Calculated properties

clean In0.5Ga0.5As(110), surface Ga atom (bonded to 3 As, and to F of the adsorbate; 0.5 Å below the adsorbate-free surface's top heavy atom) beside reacted SF6 (split into F3S (with no bond to the surface), F (on In), F (on As) and F (on Ga)), surface concentration Γ = 0.69 nm⁻² / PBEsol ΔSCF on r²SCAN+rVV10 geometries (remark: its lab check passed, but had no case like this; the alloy is an ordered stand-in; other products may be lower) / Ga 2p3/2 chemical shift referenced to the substrate's own Ga 2p3/2 line 0.09 eV
clean GaAs(110), surface Ga atom (bonded to 3 As, and to Cl and Zr of the adsorbate; 0.6 Å below the adsorbate-free surface's top heavy atom) beside intact adsorbed ZrCl4, surface concentration Γ = 0.74 nm⁻² / PBEsol ΔSCF on r²SCAN+rVV10 geometries (remark: its lab check passed, but had no case like this) / Ga 2p3/2 chemical shift referenced to the substrate's own Ga 2p3/2 line 0.24 eV
bare (010)-oriented β-Ga2O3 surface, surface Ga atom (bonded to 4 O; level with the adsorbate-free surface's top heavy atom; one of 2 alike) beside intact adsorbed HCOOH, surface concentration Γ = 0.73 nm⁻² / r²SCAN ΔSCF on r²SCAN+rVV10 geometries (remark: its lab check passed, but had no case like this; the surface is metastable, as it has a lower form; at best metastable, as a reacted form is lower; a bond of the surface opens) / Ga 2p3/2 chemical shift referenced to the substrate's own Ga 2p3/2 line 0.08 eV / ΔBE_initial(Ga 2p3/2) vs. substrate peak 0.01 eV / Ga 2p3/2 core-level shift from the substrate line (final-state part only) 0.07 eV
a-InGaZnO4 functionalized with OH at 6.9 groups/nm², surface Ga atom (bonded to 5 O; 4.4 Å below the adsorbate-free surface's top heavy atom) beside intact adsorbed Pt(MeCp)Me3, surface concentration Γ = 0.86 nm⁻² / HSE06 ΔSCF on r²SCAN+rVV10 geometries (remark: its lab check passed, but had no case like this; one small patch, and a learned potential made the glass; the surface is metastable, as it has a lower form; partly dissociated, with a bond stretched by over 18%; a bond of the surface opens) / Ga 2p3/2 chemical shift referenced to the substrate's own Ga 2p3/2 line 0.35 eV
clean GaN(10-10), surface Ga atom (bonded to 3 N, and to O of the adsorbate; level with the adsorbate-free surface's top heavy atom) beside intact adsorbed N2O, surface concentration Γ = 1.01 nm⁻² / r²SCAN ΔSCF on r²SCAN+rVV10 geometries (remark: its lab check passed, but had no case like this) / Ga 2p3/2 chemical shift referenced to the substrate's own Ga 2p3/2 line 0.42 eV / ΔBE_initial(Ga 2p3/2) vs. substrate peak 0.16 eV / Ga 2p3/2 core-level shift from the substrate line (final-state part only) 0.26 eV
adsorbate-free Pt (111) facet, Ga atom (in CH3Ga; bonded to C, and to 3 Pt of the surface) of reacted GaMe3 (split into CH3Ga (on Pt) and 2 × CH3 (on Pt)), surface concentration Γ = 0.94 nm⁻² / RPBE ΔSCF on r²SCAN+rVV10 geometries (remark: not checked against measurements; other products may be lower) / work-function-corrected Ga 2p3/2 core-level shift relative to Ga bonded to 3 C in gaseous GaMe3 (adsorbate-free surface Φ added) -1.20 eV
hydroxylated bixbyite In2O3(111), with 3.4 bridging OH per nm², Ga atom (in C4H10Ga; bonded to 2 C, and to 2 O of the surface) of the adsorbed product of the step O-H* + GaEt3 → O-GaEt2* + C2H6, coverage 0.56 per nm² / HSE06 ΔSCF on r²SCAN+rVV10 geometries (remark: not checked against measurements; the product may have lower forms) / Ga 2p3/2 core-level shift (CLS) vs. gas-phase TEGa Ga bonded to 3 C -1.83 eV